DFT results

r2SCAN predicts that a dilute In solute in YZr4N6 (Cmcm) has a solution energy of In on the Y site of 1.74 eV, a solution energy of In on the Y site at saturation of 1.74 eV and a volume change per In atom substituting for Y of -1.6 Å³.